DFT results

Compound & Space group & System & Method & Remark & Result \\
\hline
clean α-Al2O3(0001) slab & - & surface Al atom (bonded to 3 O, and to C of the adsorbate; 0.3 Å above the adsorbate-free surface's top heavy atom) beside intact adsorbed benzene, adsorbed at an areal density of 0.73/nm² & r2SCAN+rVV10 & - & Al–O bond length 1.71 Å; surface–adsorbate Al–C bond length 2.28 Å \\
transition state of the gas-phase reaction Hf(CH3O)3Cp + cyclo[CH2SiH2CH2SiH2] → Hf(CH2SiH2CH2SiH2(cyclo[CHCHCHCHCH]))(CH3O)3 & - & singlet path; second reactant: a molecular model of a carbosilane ring of two Si; surface modeled: a low-k organosilicate & ωB97X-D3(BJ) & another of the model's groups binds in the highest saddle, which may lie too low & forming Si–C bond length 2.50 Å; BO_Mayer(Si–C) of the forming bond 0.30 \\
the gas-phase dissociation BH(OMe)⁺ → B(OMe) + H⁺ & - & - & ωB97M-V//ωB97X-D3(BJ) & not checked against measurements & dissociation energy D_0 9.46 eV \\
cubic gallium mononitride (GaN) & F-43m, cubic & slip by 1/2[110] on the (001) plane, slip between atomic layers separated by 1.12 Å & HSE06 on r2SCAN geometries & not checked against measurements & unstable stacking fault energy γ_usf with relaxation only normal to the slip plane 5206 mJ/m² \\
Nb5Ni4P4 & I4/m & r2SCAN structure & LAK & - & G/A (ballistic) across (001) 0.346 ×10¹⁵ S/m²; G/A (ballistic) across (100) 0.307 ×10¹⁵ S/m²; G/A (ballistic) across (110) 0.311 ×10¹⁵ S/m²; G/A (ballistic) across (101) 0.340 ×10¹⁵ S/m²; G/A (ballistic) across (111) 0.335 ×10¹⁵ S/m² \\
Ni(111) with adsorbed CH3N(C)CH2CN(CH3)CH3 & - & - & RPBE//rev-vdW-DF2 & the same calculation in rev-vdW-DF2 missed its lab check & ΔE_f (vs. CH4(g), NH3(g), H2(g)) 9.06 eV \\
Ti2AlN & P63/mmc & interstitial Co & optB86b-vdW on r2SCAN geometries & not checked against measurements & impurity formation energy of Co with μ_Co = E_bulk(Co) 1.20 eV \\
SiH3N(CH3)2 adsorbed on Si-terminated PtSi(011) (axes b < a < c) & - & - & r2SCAN+rVV10//rev-vdW-DF2 & the same calculation in rev-vdW-DF2 missed its lab check on binding energies & harmonic Gibbs free energy of adsorption at 10 Pa and 200 °C -0.21 eV; harmonic Gibbs free energy of adsorption at 10 Pa and 300 °C 0.07 eV; harmonic Gibbs free energy of adsorption at 10 Pa and 400 °C 0.34 eV \\
β-trisilicon tetranitride & - & Si_N-C_N pair, net charge 0, on the nitrogen lattice site with 3 N–Si bonds of 1.73 Å & r2SCAN & such values missed their lab check & N 1s binding-energy shift from the defect-free crystal in the initial-state approximation (average of 3 atoms 2.7 Å from the defect center) -0.22 eV; N 1s binding-energy shift from the defect-free crystal in the initial-state approximation (average of 3 atoms 3.1 Å from the defect center) -0.05 eV; N 1s binding-energy shift from the defect-free crystal in the initial-state approximation (average of 2 atoms 3.4 Å from the defect center) -0.15 eV; N 1s binding energy shift relative to defect-free bulk in the initial-state approximation (single atom 4.3 Å from the defect centre) 0.53 eV \\
cleavage of the Ti–O bond of the titanium silicate cluster model Ti(OH)3-OSi(OH)3 by HF2⁻ in water & - & 3 added explicit waters, c(etchant) = 1 mol/L, via initial addition of the new group to the metal & r2SCAN-D4/SMD//B3LYP-D4 & this method missed its lab check; includes the metal's uptake of water; the metal may hold too few waters; forms with a further bridge, which can be much lower, were left out & Gibbs energy ΔG at 25 °C of the third intermediate referenced to the separated reactants (uncleaved bond, new ligand other than water at the metal centre) -38.4 kJ mol⁻¹; G_rel of the 4th TS (Ti–O bond-breaking step, 25 °C, separated reactants as reference) -32.0 kJ mol⁻¹; free energy of the product complex with respect to the isolated reactants at 25 °C -46.9 kJ mol⁻¹ \\
hydroxylated wurtzite ZnO(0001) surface with a bridging OH density of 5.6 nm⁻² & - & reaction O-H* + ZrCp(NMe2)3 → O-Zr(C5H5)(NMe2)2* + HNMe2 (first ligand exchange), 1.08 nm² simulation cell & r2SCAN+rVV10 & other bonds change too; the polar slab has an unscreened field & ZPE contribution to the surface reaction barrier E_a, referenced to the adsorbed reactant -0.11 eV; zero-point vibrational energy (ZPVE) correction to the TS energy, relative to the separated reactants -0.06 eV; zero-point correction to ΔE_rxn, from the separated reactants to the separated products 0.04 eV \\
(101)-oriented α-cristobalite SiO2 with a single-silanol surface concentration of 4.9 × 10¹⁴ cm⁻² & - & C atom (in C6H20InN3; bonded to 3 H and N; 1.2 Å above the adsorbate-free surface's top heavy atom) of reacted In(NMe2)3 (turned into C6H20InN3 (with H2 from the slab, on O)), adsorbed at an areal density of 0.61/nm² & r2SCAN ΔSCF on r2SCAN+rVV10 geometries & its lab check passed, but had no case like this; other products may be lower & E_B(C 1s) (adsorbate-free surface E_vac = 0, calibrated to one experimental line) 291.04 eV \\
pristine (100) surface of TiN & - & reaction MoCl5 → MoCl5* (between the inhibitors) at a full inhibitor layer of methanethiol (bound by MeSH → CH3S* + ½ H2; 6.2 per nm²), at a gas pressure of 10 Pa, in a 1.78 nm² simulation cell & transition-state theory on rev-vdW-DF2//r2SCAN+rVV10 & not checked against measurements; from a constrained structure, not a true saddle; its electronic state is in doubt; the adsorbed precursor is ionized, so this holds only at about one per cell; the product can fall back, so it assumes a further step that takes 1 s; the top may be a constrained point on the way into the layer; with estimated vibrations & log10 of the net rate per site in s⁻¹ at 250 °C, ignoring competing reactions 1.7; log10 of the net rate per site in s⁻¹ at 400 °C, ignoring competing reactions -2.1; log10 of the net rate per site in s⁻¹ at 550 °C, ignoring competing reactions -4.4 \\
nitrogen-on-oxygen substitutional defect in InGaZnO4 (amorphous, low density, 5.53 g/cm³) & - & O site, original bond lengths 1.96 Å (Zn), 2.05 Å (In), 2.07 Å (In) & r2SCAN & a learned potential made the glass; not checked against measurements, and a related check on crystals missed; a single hole may be bound too weakly; one site in one model & (-/0) acceptor level below the conduction band 0.37 eV; (-/0) acceptor level above the valence band 0.88 eV \\
monoclinic (P21/c) Hf0.5Zr0.5O2 with La on 6.25% of the cation sites, Al on 6.25% of the cation sites and compensating vacancies on 3.12% of the O sites & - & stress-free, one quasi-random Hf14Zr14La2Al2O62 cell & LDA & not checked against measurements & average high-frequency dielectric constant ε_∞ 5.01 \\
wurtzite-type AlN with beryllium substituted on 4.17% and tin on 4.17% of the cation sites & - & zero stress, single Al44Be2Sn2N48 SQS, monodomain state & r2SCAN & not checked against measurements & elastic stiffness coefficient c11 (Voigt notation) 395 GPa; elastic stiffness coefficient c12 (Voigt notation) 134 GPa; elastic stiffness coefficient c13 (Voigt notation) 104 GPa; elastic stiffness coefficient c33 (Voigt notation) 375 GPa; elastic stiffness coefficient c44 (Voigt notation) 119 GPa \\
CH3CCH2 adsorbed on N-terminated ε-TaN(10-11) & - & - & rev-vdW-DF2 & this method missed its lab check & E_f (vs. CH4(g), H2(g)) 1.15 eV \\
conversion of Ru(PF3)* to PF3* and Ru* on the oxygen-covered (9.8 atoms/nm²) (0001) face of ruthenium & - & periodic surface cell of 1.02 square nanometres & optB88-vdW//rev-vdW-DF2 & the same calculation in rev-vdW-DF2 missed its lab check on clean surfaces' barriers; the barrier may be too high, as the path starts above the reactants' lowest state; the saddle has no imaginary mode on a rigid slab & forward barrier E_a,fwd, referenced to the adsorbed reactant 1.24 eV \\
rock salt ZnO with Mg on 4.17% of the cation sites & - & stress-free, one quasi-random Zn46Mg2O48 cell & HSE06 on r2SCAN+rVV10 geometries & this method missed its lab check & computed VBM–CBM gap (counting any defect levels) 2.93 eV \\
3C-carborundum & F-43m, cubic & Cu_C center, q = +3, Cu displaced from the lattice site on relaxation, similar to a vacancy–interstitial complex & PBEsol (partly with r2SCAN force constants) + T-matrix & not checked against measurements; the defect's scattering is probably a little low; a weak resonance can come from the cell's size; from a small supercell, whose images affect the defect strongly & resonant frequency of phonon–defect scattering 3.6 THz \\
the gas-phase dissociation GaH2Me⁻ → GaH2 + CH3⁻ & - & - & ωB97M-V//ωB97X-D3(BJ) & not checked against measurements & dissociation energy D_0 3.21 eV \\
gas-phase reaction SiH3Cl + HF → SiH2FCl + H2 & - & - & CCSD(T)//PBE0-D3(BJ) & - & 298 K reaction enthalpy -126.6 kJ mol⁻¹ \\
rutile titanium(IV) oxide & - & V_O center, charge 0, spin 1, about C1 symmetry, nucleus: O with 3 Ti at 1.75 to 2.03 Å, 5.78 Å from the atom with the most spin & HSE06 & - & smallest-magnitude principal value of the ¹⁷O hyperfine tensor 0.68 MHz; oxygen-17 hyperfine interaction tensor eigenvalue with the middle absolute value 3.67 MHz; largest-magnitude principal value of the ¹⁷O hyperfine tensor 4.91 MHz; core-polarization contribution to the ¹⁷O isotropic hyperfine coupling constant -0.69 MHz \\
hydroxylated monoclinic ZrO2(-111), with 4.5 bridging OH per nm² & - & reaction Ru(tmm)(CO)3 → Ru(tmm)(CO)2* + CO (Ru(tmm)(CO)3 = tricarbonyl(trimethylenemethane)ruthenium) at a full inhibitor layer of acetylacetone (enol) (bound by Hacac + OH* → C5H7O2* + H2O; 3.0 per nm²), 1.33 nm² cell, gas at 10 Pa & transition-state theory on r2SCAN+rVV10 & not checked against measurements; from a constrained structure, not a true saddle; with estimated vibrations & log10 of the prefactor of the reaction from the adsorbed state in s⁻¹ at 250 °C 12.9; log10(k/s⁻¹) from the adsorbed state at 250 °C -25.8 \\